Calculated properties

Calculations on SnZnSe₂ (P6̄m2) with HSE06@PBE yield a computed direct gap Eg,dir of 1.538 eV. With r²SCAN, we obtain for bulk Janus 3R-MoSSe a computed direct gap Eg,dir of 1.674 eV. Calculations on Pb₂BiNbO₆ (Pmm2) with HSE06@PBE yield a computed direct gap Eg,dir of 2.623 eV. With r²SCAN, we obtain for Cs₂YAgF₆ (Fm3̄m) (under biaxial strain of +4.5% in the (110) plane) a computed direct gap Eg,dir of 4.036 eV.